1. Mn1 V4 (R-3m): MACE-MPA-0 (machine-learned potential) frequency of the lowest Γ-point optical mode (negative values denote imaginary frequencies) 214.0 cm^-1
2. Co2 Cu2 Mo1 Ti3 (P4mm): SevenNet-l3i5 (machine-learned potential) frequency of the lowest Γ-point optical mode (negative values denote imaginary frequencies) -43.11 cm^-1
3. Ca1 Cu2 Mg1 P2 (P-3m1): MACE-MPA-0 (machine-learned potential) frequency of the lowest Γ-point optical mode (negative values denote imaginary frequencies) 84.64 cm^-1
4. Co1 Ge1 Pt1 Si3 (R3m): hybrid DFT (HSE06) frequency of the lowest Γ-point optical mode (negative values denote imaginary frequencies) 79.66 cm^-1
5. Pb4 S1 Se1 Te2 (I-4): SevenNet-l3i5 (machine-learned potential) frequency of the lowest Γ-point optical mode (negative values denote imaginary frequencies) -43.04 cm^-1
6. Ge2 Nb1 Ta1 Zr2 (Immm): PET-OMAD-S (machine-learned potential) frequency of the lowest Γ-point optical mode (negative values denote imaginary frequencies) 108.6 cm^-1
7. Al1 In1 O3 (R3c), -1.5% biaxial strain parallel to (0001): DFT (PBEsol) frequency of the lowest Γ-point optical mode (negative values denote imaginary frequencies) 148.8 cm^-1, ⟨ε<sub>∞</sub>⟩ 4.191, polarization-averaged long-wavelength refractive index 2.047, signed birefringence (n<sub>ε</sub> − n<sub>ω</sub>) -0.058
8. Hf3 O1 P1 (Cmcm): DFT (PBEsol) frequency of the lowest Γ-point optical mode (negative values denote imaginary frequencies) 89.94 cm^-1